Simulation summary

Compound & System & Method & Remark & Shortest Cl_ads–Hf_surf bond distance [Å] & Shortest W_ads–O_surf bond distance [Å] & Minimum H-bond length, surface O-H···Cl (H···acceptor distance) [Å] & Largest change in W–Cl bond distance upon adsorption [Å] \\
\hline
WCl₅ adsorbed on hydroxylated monoclinic HfO₂(-111), with 2.3 terminal OH, 2.3 bridging OH and 2.3 H₂O per nm² & coverage 0.76 × 10¹⁴ cm⁻², molecular state & r2SCAN+rVV10 & a bond of the surface opens & 2.73 & 1.76 & 2.08 & 0.277 \\